Computed values

crystal & symmetry & system & method & mean outward relaxation of the nearest neighbours around the defect [angstrom] & maximum host-atom displacement [angstrom] \\
\hline
sodium lutetium chloride (Na$_{3}$LuCl$_{6}$) & R3 & neutral Na vacancy (V$_{\mathrm{Na}}$) (site 3 of 3), supercell size: 30 atoms & r2SCAN meta-GGA & 0.085 & 0.111 \\